Simulation summary

amorphous Al2O3 film surface with an areal OH density of 7.2/nm², reaction O-[C3H9Si]* + MoOCl4 → O-MoOCl3* + [C3H9Si]Cl at a full inhibitor layer of (dimethylamino)trimethylsilane (bound by SiMe3(NMe2) + H* → SiC3H9* + C2H7N; 2.7 per nm²), less one molecule per cell,, slab cell with a surface area of 1.11 nm²
functional: rev-vdW-DF2//r2SCAN+rVV10
remark: not checked against measurements; one patch of a glass that a learned potential made; the slab has a lower form
ETS − E(separated reactants): 0.29 eV
activation energy from the adsorbed state: 1.03 eV
reaction energy with the products still adsorbed, referenced to the separated reactants: -1.10 eV
overall reaction energy, separated reactants to separated products: -0.58 eV

Cu2O(100) surface bearing 5.6 bridging OH groups per nm², representing the native oxide of copper, reaction O-H* + TiCl4 → O-TiCl3* + HCl, slab cell with a surface area of 1.43 nm²
functional: r2SCAN+rVV10
remark: this method missed its lab check on barriers
ETS − E(separated reactants): -0.75 eV

InGaZnO4 with an amorphous structure, reaction In-O + H2O → In-OH + H-O of one molecule with one In-O bond, reaction at one typical 2.19 Å bond, where the attacked In has 6 O ligands and the departing O binds 4 In at 108°, 112° and 139° to that bond
functional: PBE0-D3(BJ) on r2SCAN+rVV10 geometries
remark: barely checked against measurements; a learned potential made the glass; probably about 0.2 eV too low, to judge by coupled cluster on molecules; the search is unsure in glasses with a metal; the attacked bond doesn't fully break
saddle-point energy (isolated molecule + pristine glass taken as zero): 1.19 eV

bare Co(0001), reaction Hf(NMe2)4 → C8H23HfN4* + H* (by C-H scission; Hf(NMe2)4 = tetrakis(dimethylamido)hafnium) at a full inhibitor layer of butanethiol (bound by BuSH → C4H9S* + ½ H2; 6.1 per nm²), less one molecule per cell,, 1.47 nm² cell
functional: rev-vdW-DF2//r2SCAN+rVV10
remark: not checked against measurements; a surface atom is drawn up, over an unknown barrier; from a constrained structure, not a true saddle
ETS − E(separated reactants): 3.23 eV
activation energy from the adsorbed state: 3.71 eV

amorphous HfO2 film surface with an areal OH density of 6.7/nm², reaction O-H* + HfCp(NMe2)3 → O-Hf(C5H5)(NMe2)2* + HNMe2 (HfCp(NMe2)3 = (cyclopentadienyl)tris(dimethylamido)hafnium) at a full inhibitor layer of trichloro(propyl)silane (bound by Si(nPr)Cl3 + H* → SiC3H7Cl2* + HCl; 2.5 per nm²), slab cell with a surface area of 1.19 nm²
functional: ωB97M-V//r2SCAN+rVV10
remark: not checked against measurements; a higher saddle may lie on the way; a spectator ligand has slipped on or left its metal; an unconfirmed saddle; one patch of a glass that a learned potential made
ETS − E(separated reactants): 1.81 eV
activation energy from the adsorbed state: 2.75 eV
change in transition-state energy due to the inhibitor (inhibited − uninhibited, most favorable site on each): 3.62 eV

TiN (100), bare, reaction Ru(EtCp)2 → C14H17Ru* + H* (by C-H scission, on the surface's metal atoms; Ru(EtCp)2 = bis(ethylcyclopentadienyl)ruthenium) at a full inhibitor layer of trimethoxy(propyl)silane (bound by Si(nPr)(OMe)3 → SiC5H13O2* + CH3O*; 1.7 per nm²), less one molecule per cell,, slab cell with a surface area of 1.78 nm²
functional: rev-vdW-DF2//r2SCAN+rVV10
remark: not checked against measurements; a higher saddle may lie on the way; from a constrained structure, not a true saddle; its electronic state is in doubt; other bonds change too
ETS − E(separated reactants): 0.41 eV
activation energy from the adsorbed state: 1.24 eV
change in transition-state energy due to the inhibitor (inhibited − uninhibited, most favorable site on each): -0.08 eV

amorphous Si3N4 with 4.3 NH2 and 4.3 NH per nm², reaction [C5H7O2]* + WCl5 → Cl* + [C5H7O2]WCl4 at a full inhibitor layer of acetylacetone (enol) (bound by Hacac + NH2* → C5H7O2* + NH3; 3.4 per nm²), 1.16 nm² cell
functional: HSE06-D3(BJ)//r2SCAN+rVV10
remark: not checked against measurements; a higher saddle may lie on the way; from a constrained structure, not a true saddle; its edge-sharing tetrahedra may be unusually reactive; one patch of a glass that a learned potential made; the slab has a lower form
ETS − E(separated reactants): 2.74 eV
activation energy from the adsorbed state: 4.40 eV

amorphous SiO2 film surface with an areal OH density of 4.1/nm², reaction O-H* + Hf(NMe2)4 → O-Hf(NMe2)3* + HNMe2 (Hf(NMe2)4 = tetrakis(dimethylamido)hafnium) at a full inhibitor layer of butyltrihydroxysilane (bound by Si(nBu)(OH)3 + H* → SiC4H11O2* + H2O; 2.8 per nm²), slab cell with a surface area of 1.45 nm²
functional: ωB97M-V//r2SCAN+rVV10
remark: not checked against measurements; an unconfirmed saddle; one patch of a glass that a learned potential made; the slab has a lower form
ETS − E(separated reactants): -0.54 eV
activation energy from the adsorbed state: 1.04 eV

W (110), bare, reaction HfCp2Me2 → C12H15Hf* + H* (by C-H scission; HfCp2Me2 = bis(cyclopentadienyl)dimethylhafnium), slab cell with a surface area of 1.13 nm²
functional: optB88-vdW//r2SCAN+rVV10
remark: r2SCAN+rVV10 missed its lab check on barriers; a higher saddle may lie on the way; a lower path may exist
ETS − E(separated reactants): -1.05 eV

amorphous organosilicate dielectric (SiCOH) averaging 0.67 methyl groups per silicon atom (simulated as Si27C18O45H54), reaction Si-CH3 + NH3 → Si-NH2 + CH4 of one molecule with one Si-CH3 bond, for one 1.83 Å Si–C bond selected for low product energy, attacked Si coordinated by 3 O and 1 C, leaving C by 3 H and 1 Si, at 110°, 111° and 113° to the breaking bond
functional: r2SCAN+rVV10
remark: barely checked against measurements; the glass is a bond-switching model; probably about 0.2 eV too low, to judge by coupled cluster on molecules
saddle-point energy (isolated molecule + pristine glass taken as zero): 1.91 eV
activation energy relative to the molecule's lowest-energy state next to the bond: 2.18 eV

Cu (111), bare, reaction HfCp(NMe2)3 → C11H22HfN3* + H* (by C-H scission; HfCp(NMe2)3 = (cyclopentadienyl)tris(dimethylamido)hafnium) at a full inhibitor layer of 1,3-dimethylimidazol-2-ylidene (bound by IMe → C5H7N2* + ½ H2; 3.4 per nm²), less one molecule per cell,, slab cell with a surface area of 1.48 nm²
functional: optB88-vdW//r2SCAN+rVV10
remark: not checked against measurements; a higher saddle may lie on the way; an unconfirmed saddle; the inhibitors move aside, over an unknown barrier
ETS − E(separated reactants): 0.74 eV
activation energy from the adsorbed state: 1.86 eV
change in transition-state energy due to the inhibitor (inhibited − uninhibited, most favorable site on each): 1.28 eV

Ru (0001), bare, reaction Ru(chd)(CO)3 → Ru(chd)(CO)2* + CO* (Ru(chd)(CO)3 = tricarbonyl(1,3-cyclohexadiene)ruthenium) at a full inhibitor layer of butanethiol (bound by BuSH → C4H9S* + ½ H2; 5.7 per nm²), slab cell with a surface area of 1.57 nm²
functional: rev-vdW-DF2//r2SCAN+rVV10
remark: not checked against measurements; from a constrained structure, not a true saddle; the inhibitors move aside, over an unknown barrier; the top may be a constrained point on the way into the layer
ETS − E(separated reactants): 3.45 eV
change in transition-state energy due to the inhibitor (inhibited − uninhibited, most favorable site on each): 6.89 eV

Pt (111), bare, reaction Ru(chd)(CO)3 → C9H7O3Ru* + H* (by C-H scission; Ru(chd)(CO)3 = tricarbonyl(1,3-cyclohexadiene)ruthenium), slab cell with a surface area of 1.07 nm²
functional: rev-vdW-DF2//r2SCAN+rVV10
remark: r2SCAN+rVV10 missed its lab check on barriers; its electronic state is in doubt
ETS − E(separated reactants): -1.89 eV

glassy SiO_x at x = 1.5 (Si44O66 structural model), reaction Si-O + HF → Si-F + H-O of one molecule with one Si-O bond, 3 typical bonds, averaged
functional: PBE0-D3(BJ) on r2SCAN+rVV10 geometries
remark: barely checked against measurements; the glass is a bond-switching model; probably about 0.2 eV too low, to judge by coupled cluster on molecules
saddle-point energy (isolated molecule + pristine glass taken as zero): 1.16 eV
activation energy relative to the molecule's lowest-energy state next to the bond: 1.56 eV

clean C54-TiSi2(001) surface, reaction MoO2Cl2 → MoOCl2* + O* at a full inhibitor layer of aniline (bound by aniline → C6H6N* + H*; 4.5 per nm²), slab cell with a surface area of 1.57 nm²
functional: rev-vdW-DF2//r2SCAN+rVV10
remark: not checked against measurements; the slab has a lower form; the top may be a constrained point on the way into the layer
ETS − E(separated reactants): 1.02 eV
change in transition-state energy due to the inhibitor (inhibited − uninhibited, most favorable site on each): 5.90 eV

amorphous WO3 with 4.1 × 10¹⁴ OH/cm² (model of W native oxide), reaction [C2H5O]* + MoO2Cl2 → Cl* + [C2H5O]MoO2Cl at a full inhibitor layer of ethanol (bound by EtOH + OH* → C2H5O* + H2O; 3.4 per nm²), less one molecule per cell,, slab cell with a surface area of 1.46 nm²
functional: HSE06-D3(BJ)//r2SCAN+rVV10
remark: not checked against measurements; from a constrained structure, not a true saddle; one patch of a glass that a learned potential made; the true top may be higher
ETS − E(separated reactants): 0.22 eV
activation energy from the adsorbed state: 1.08 eV